First-principles data

When CH3CH(CH3)CHC(CH3)CH3* dissociation to CH3C(CH3)CHC(CH3)CH3* + H* at the (10-15) surface of ruthenium is calculated with optB88-vdW//rev-vdW-DF2 (remark: the same calculation in rev-vdW-DF2 missed its lab check), the Ea from the adsorbed reactant is 0.15 eV and the saddle-point energy with respect to the gaseous reactant is -1.76 eV.

We ran RPBE//rev-vdW-DF2 on SiHF2* dissociation to SiF2* + H* at the (321) surface of molybdenum and found that its Ea from the adsorbed reactant is 0.15 eV.